Calculated properties

Compound; Symmetry; System; Method; Remark; Result
Sr4PbSe5; I4/m; -; PBEsol+D3; -; electron band mass 0.25 mₑ
scheelite strontium tungstate (101) surface; I4_1/a; d_slab = 14.8 Å; MACE-MPA-0 (machine-learned potential); -; surface energy γ 0.66 J/m^2
Mg2Y2Cu (100) surface; Ibam; d_slab = 9.5 Å; PBEsol; -; surface energy γ 1.18 J/m^2
In3GaAl2P6; Pm; neutral P-on-Al antisite (site 1 of 2), 24-atom cell; HSE06; -; "calculated widest gap in the density of states around EF 0.423 eV; calculated E_gap (HOMO-LUMO) 0.275 eV"
BaPdCl4; Pbcn; -; TM; -; calculated bandgap 1.51 eV
copper(II) tantalate; P-1; -; HSE06; not the ground state; "lattice constant a 3.858 Å; unit-cell parameter b 5.171 Å; lattice parameter c 6.472 Å; calculated density 7.655 g cm⁻³; mean nearest-neighbour distance 1.871 Å; closest atom–atom distance 1.798 Å"
Mg6CuZn (100) surface; I4/mmm; d_slab = 11.0 Å; PBEsol; -; vacuum work function 3.89 eV
delafossite YCuO2 (10-10) surface; R-3m; d_slab = 7.1 Å; PET-MAD-S 1.6 (machine-learned potential); -; surface energy γ 2.18 J/m^2
LaPt2Ag3; P6/mmm; neutral Ag on the Pt site, 36 atoms per supercell; HSE06; -; average DOS within approximately ±0.4 eV of the Fermi level 0.326 states/eV per atom
AuAg8 (100) surface; I4/mmm; d_slab = 12.9 Å; GAM; doubtful; average DOS within approximately ±0.2 eV of the Fermi level 0.262 states/eV per atom
VCoSi; R-3m; neutral Si on the Co site (next to 2 Si and 6 V), 24-atom simulation cell, with respect to the elemental phases; PBEsol; -; formation enthalpy 0.43 eV
Ti2Pt2SSe7; P3m1; Cl substituting for Se (site 6 of 7), 1 in 21; rVV10; -; substitution energy -1.04 eV
MnNi5Sb; P4/mmm; neutral Sb on the Ni site (12-fold site), 28-atom simulation cell, with respect to the elemental phases; BEEF-vdW; doubtful: it includes the strain energy of another functional's geometry; formation enthalpy 1.21 eV
Au2Sn (101) surface; I4/mmm; d_slab = 17.0 Å; PBEsol; -; surface energy γ 0.78 J/m^2
AgNCO; P2_1/m; neutral C on the N site, 32 atoms per supercell; r²SCAN+D3(BJ); -; "net magnetic moment of the simulation cell (spin only) 1 Bohr magnetons; largest local spin magnetic moment μ_spin 0.190 Bohr magnetons"
Ti3W3Al2; R32; Ta substituting for W, 1 in 12; r²SCAN+SOC; -; average DOS within approximately ±0.4 eV of the Fermi level 0.982 states/eV per atom
BaPdTe; P63/mmc; neutral Ba vacancy, 24-atom cell; PBEsol; -; calculated E_gap (HOMO-LUMO) 0.000 eV
Ti2Ga; Cmcm; Hf replacing Ti (next to 4 Ga and 8 Ti), 1 out of 24; r²SCAN; -; average DOS within approximately ±0.4 eV of the Fermi level 0.945 states/eV per atom
Li4Ca3Si2N6; C2/m; neutral N interstitial, 30 atoms per supercell; r²SCAN; -; largest host-atom relaxation distance 0.709 Å
CaMo2O6; C2/m; -; PBEsol; -; magnetization M 0.22 Bohr magnetons per atom
Li2Ba2SbBi; P-6m2; -; r²SCAN+D4; -; calculated bandgap 1.00 eV
Ag5Hg4P8Cl5; C2/m; neutral Ag vacancy (3-fold site), 44-atom cell; B1WC; doubtful: the k-mesh, or the interpolation on it, may be too coarse; "net magnetic moment of the simulation cell (spin only) 1 Bohr magnetons; largest local spin magnetic moment μ_spin 0.091 Bohr magnetons"
Y5Ag; P4/mmm; -; PET-MAD-S 1.6 (machine-learned potential); -; compression modulus 42 GPa
Ag2CdSnTe4; I-42m; I replacing Te, 1 out of 16; r²SCAN; doubtful; substitution energy -0.04 eV
U4ReOsAl6; P-3m1; (10-10) surface, 13.6 Å film; r²SCAN; doubtful: the cells may differ in a second way, such as a distortion that only some of them made, so their differences needn't come from the stated change; magnetization M 0.54 Bohr magnetons per atom
SrPt2Zn4; P4_2/mnm; neutral Sr interstitial, 28 atoms per supercell; r²SCAN; -; largest host-atom relaxation distance 0.730 Å
CoPt2Ni3; P-3m1; (10-10) surface, 6.8 Å film; PBEsol; -; magnetization M 0.79 Bohr magnetons per atom
Hf4AuZnN2; P-6m2; -; PET-MAD-S 1.6 (machine-learned potential); without LO-TO splitting; highest optical phonon frequency at Γ 514 1/cm
Tl2SnF2BrCl3; C2; -; LDA; doubtful: it includes the strain energy of another functional's geometry; enthalpy of formation -1.69 eV/atom
In2SnMoO8 (100) surface; Cmmm; d_slab = 10.0 Å; PBEsol; -; vacuum work function 7.42 eV
ZrPdSb; Pnma; neutral Pd on the Zr site, 24 atoms per supercell; r²SCAN; -; "mean outward relaxation of the nearest neighbours around the defect 0.014 Å; largest host-atom relaxation distance 0.183 Å"
W3MoN4 (110) surface; Pmn2_1; d_slab = 8.1 Å; PBEsol; -; vacuum work function 3.93 eV